Computed values

orthorhombic CoNi3Si8 (space group Cmmm), Ag at the Ni position (Ag_Ni) (site 1 of 2), 1/6 substitution
functional: DFT (PBEsol)
density of states within about 0.4 eV of the Fermi level: 0.266 states/eV per atom

Hf3TiAl2C2 (space group P3m1), Nb substituting for Ti, 1 in 4
functional: DFT (PBEsol)
density of states within about 0.4 eV of the Fermi level: 0.337 states/eV per atom